[PET-MAD (a learned potential)] a-SiO2 model A with Ca migrating along O-Si(IV)-O around site 110 (Si-O-Si = 150° and 144°, charge state +2): formation energy (references: atom in bulk crystalline Si, host with the same charge) = -4.17 eV, site energy difference (final site minus initial site) = 2.79 eV
[HSE06 (VASP, on a learned potential's structure)] B migration along the Si⁰-Si³⁺-O path at the Si(110)/SiO2 interface (model E, entry 2, Si-Si bond length 2.30 Å, Si-O-Si angle 121°) in the +1 charge state: formation energy (references: atom in bulk crystalline Si, host with the same charge) = 1.34 eV, site energy difference (final site minus initial site) = 0.235 eV